[MACE-MPA-0 (machine-learned potential)] Lu2Hf2O5Se2 [I4/mmm, tetragonal]: stiffness matrix element C44 = 40.35 GPa, polycrystalline Poisson's ratio ν (Hill average) = 0.316, longitudinal wave velocity of the polycrystalline aggregate = 4.972 km s⁻¹, transverse sound velocity v_t of the polycrystalline aggregate = 2.579 km s⁻¹, elastic Debye temperature θ_D = 334.6 K
[r2SCAN] Rh2CuGa [Fm-3m, cubic]: stiffness matrix element C44 = 119.8 GPa, polycrystalline Poisson's ratio ν (Hill average) = 0.328, longitudinal wave velocity of the polycrystalline aggregate = 5.511 km s⁻¹, transverse sound velocity v_t of the polycrystalline aggregate = 2.791 km s⁻¹, elastic Debye temperature θ_D = 395.0 K